Simulation summary

formula; space group; system; experiment; method; result
SrLaAgS3; Pnma; -; -; r²SCAN; "mass density 4.97 g/cm3; formation energy ΔE_cp relative to the most competing phases 19 meV per atom; cohesive energy 4.81 eV per atom"
BiTh2N2; I4/mmm; -; density 10.3 g/cm³ ((Na0.25Bi0.75)2O2Cl type, X-ray density); r²SCAN; "mass density 9.92 g/cm3; formation energy ΔE_cp relative to the most competing phases -168 meV per atom; cohesive energy 6.46 eV per atom; density of states at the Fermi energy 0.16 per eV per atom"
yavapaiite-type BaGe(PO4)2; -; -; -; r²SCAN; "mass density 4.24 g/cm3; formation energy ΔE_cp relative to the most competing phases -39 meV per atom; cohesive energy 5.51 eV per atom"
CsGd2CuS4; Cmcm; -; -; r²SCAN; "mass density 5.34 g/cm3; formation energy ΔE_cp relative to the most competing phases -26 meV per atom; cohesive energy 4.93 eV per atom"
CdAlBiTe; R3m; -; -; r²SCAN; "mass density 5.89 g/cm3; formation energy ΔE_cp relative to the most competing phases 2 meV per atom; cohesive energy 2.59 eV per atom"
Ba3ZnO4; Pnma; -; -; r2SCAN+rVV10; "mass density 6.42 g/cm3; formation energy ΔE_cp relative to the most competing phases 80 meV per atom; cohesive energy 4.97 eV per atom"
ZrGeSi; Cmcm; NM calculation; -; r²SCAN; "mass density 6.06 g/cm3; cohesive energy 5.37 eV per atom; density of states at the Fermi energy 0.215 per eV per atom"
Sn2Te3; R-3m; -; -; r²SCAN; "mass density 6.28 g/cm3; formation energy ΔE_cp relative to the most competing phases 1 meV per atom; cohesive energy 2.87 eV per atom; density of states at the Fermi energy 0.53 per eV per atom"